First-principles data

HSE06 hybrid DFT run on Cd6HfO8 [Fm-3m] finished: elastic constant C44 = 52.50 GPa, Poisson's ratio (Hill average) = 0.334, longitudinal speed of sound in a polycrystal = 4.904 km/s, transverse speed of sound in a polycrystal = 2.448 km/s, elastic Debye temperature = 340.8 K
PET-OMat-S (machine-learned potential) run on intermetallic Ni3Zn3Ga [R-3m] finished: elastic constant C44 = 34.58 GPa, Poisson's ratio (Hill average) = 0.365, longitudinal speed of sound in a polycrystal = 4.739 km/s, transverse speed of sound in a polycrystal = 2.182 km/s, elastic Debye temperature = 307.9 K